First-principles data

Crystal  System  Theory  Remark  Charge-state transition level (+1/+3) referenced to the VBM [eV]  Charge-state transition level (0/+1) referenced to the VBM [eV]
a-SiOₓ with x = 1.5 and one extra Y atom  mean over cells' lowest sites  DD-PBE0 on r2SCAN geometries  not checked against measurements; the glass is a bond-switching model  1.77  3.67